First-principles data

At the PBEsol (partly with r2SCAN force constants) + T-matrix and Boltzmann transport level, a Te-on-C substitution in beta-SiC (net charge +1, 1 unpaired e⁻, 1E20 defects/cc, free-carrier scattering omitted) (remark: the same calculation in r2SCAN missed its lab check on dopants that give free carriers; the defect's scattering is probably a little low; leaves out scattering by the defect's spin or reorientation) shows an average inverse relaxation time for phonon-defect scattering at 2 THz of 2.5 ns⁻¹, an average inverse relaxation time for phonon-defect scattering at 3 THz of 56 ns⁻¹, an average inverse relaxation time for phonon-defect scattering at 4 THz of 630 ns⁻¹, an average inverse relaxation time for phonon-defect scattering at 6 THz of 71 ns⁻¹, an average inverse relaxation time for phonon-defect scattering at 8 THz of 120 ns⁻¹ and an average inverse relaxation time for phonon-defect scattering at 12 THz of 120 ns⁻¹.